First-principles data

rev-vdW-DF2//r2SCAN+rVV10 predicts that initially bare Ru(10-10), after adsorbing 2.2 F per nm² (0.92 nm² cell) (remark: not fully relaxed; r2SCAN+rVV10 missed its lab check on level shifts; r2SCAN+rVV10's magnetism here may be an artefact) has a work function of 5.60 eV and a change in surface work function compared with the surface before modification of 0.59 eV. rev-vdW-DF2//r2SCAN+rVV10 predicts that S/Ag(111) with 4.6 S atoms nm⁻² adsorbed on the originally clean surface (lateral cell area of 0.86 nm²) (remark: a rebuilt layer, which a real surface needn't reach; r2SCAN+rVV10 missed its lab check on level shifts) has a work function of 5.47 eV and a change in surface work function compared with the surface before modification of 0.73 eV. rev-vdW-DF2//r2SCAN+rVV10 predicts that S/Nb(110) with 6.5 S atoms nm⁻² adsorbed on the originally clean surface (lateral cell area of 0.92 nm²) (remark: r2SCAN+rVV10 missed its lab check on level shifts) has a work function of 5.39 eV and a change in surface work function compared with the surface before modification of 0.67 eV. PBEsol on rescaled r2SCAN geometries predicts that a free-standing (0001) slab, 1.08 nm thick, of Os (osmium) (P63/mmc, hexagonal) (5-atomic-layer slab, ordered N adsorption on the top side at a coverage of 7.7 × 10¹⁴ atoms/cm²) (remark: this method missed its lab check on elements' work functions) has a (Φ_top + Φ_bottom)/2 of 5.70 eV.